[TASK] N dangling bond (backed by two Si) with added F near the interface of Si₃N₄ on the polar faces of Al₀.₂₅Ga₀.₇₅N, interface 2, Al₀.₂₅Ga₀.₇₅N (0001̄) (N face)/amorphous Si₃N₄, d = 4.6 Å into the Si₃N₄ (remark: one site in one model; shallow levels aren't counted; a lower structure may be missing; the passivant doesn't stay bonded at the defect; the defect moves or rebonds away from this site; a nearby site is lower; a lower state of another sort isn't counted; the carrier is trapped on other atoms nearby): q(E_F = E_VBM), Al₀.₂₅Ga₀.₇₅N = 1 e, favored charge state under n-type-limit conditions, E_F = E_C of Al₀.₂₅Ga₀.₇₅N = -2 e